With BEEF-vdW, we obtain for Al2In2PAs3 (space group C2/m, monoclinic) an atomic volume of 20.8 Å^3/atom. Calculations on Pt3TeS3Se2 (space group P3m1, trigonal) with rVV10 yield an average DOS within approximately ±0.2 eV of the Fermi level of 0.231 states/eV per atom, a modulus of rigidity (Hill average) of 33.22 GPa, a Young's modulus E in the Hill approximation of 83.22 GPa, a C11 of 167.2 GPa, a C12 of 54.75 GPa and a C13 of 36.18 GPa.